{"formula": "InGaZnO₄ (amorphous)", "case": "O atom (neighbours In at 2.10 Å (which has 5 O), In at 2.12 Å (5 O), In at 2.13 Å (5 O); 2.85 Å from the defect) at an O vacancy (charge +2; the missing O was bonded to 1 In, 1 Ga and 1 Zn; nearest metals Zn at 2.3 Å, In at 2.6 Å, Ga at 2.7 Å, Zn at 3.2 Å and In at 3.4 Å)", "xc": "HSE06 on r2SCAN geometries", "remark": "such values missed their lab check; a learned potential made the glass", "nuclear quadrupole coupling constant C_Q of ¹⁷O [MHz]": 6.18, "EFG tensor asymmetry": 0.56}
{"formula": "amorphous In-Ga-Zn oxide (In:Ga:Zn = 3:1:2)", "case": "O atom (bonded to 3 In at 2.01 to 2.09 Å), defect-free, quenched sample 4", "xc": "r²SCAN", "remark": "such values missed their lab check; a learned potential made the glass", "nuclear quadrupole coupling constant C_Q of ¹⁷O [MHz]": 5.50, "EFG tensor asymmetry": 0.32}